Computed values

## tetragonal Co2FeGa (P4/mmm)
GGA-PBEsol results
elastic constant C12: 95.13 GPa
elastic constant C13: 182.7 GPa
elastic constant C33: 255.2 GPa
elastic constant C44: 149.6 GPa
largest spin moment on one atom: 2.767 μB
Poisson's ratio (Hill average): 0.312

## HfZr2C2 (R-3m)
GGA-PBEsol results
phonon-limited resistivity at 300 K: 18.4 μΩ cm

## orthorhombic Ni2Al (Cmc21), under 10 GPa
r²SCAN+rVV10 results
density of states within about 0.2 eV of the Fermi level: 0.677 states/eV per atom

## TaNiCu2 (P4/mmm)
GGA-PBEsol results
bulk modulus: 201 GPa

## monoclinic Au3CuAg2 (C2/m)
EAM (force field) results
bulk modulus: 148 GPa

## hexagonal ZrNbAl (P63/mmc)
WC results
density of states within about 0.2 eV of the Fermi level: 0.453 states/eV per atom

## InBi2Te (P-1)
GGA-PBEsol results
calculated band gap: 0.00 eV

## tetragonal LaIrIn5 (P4/mmm)
LDA results
energy of formation: -0.47 eV/atom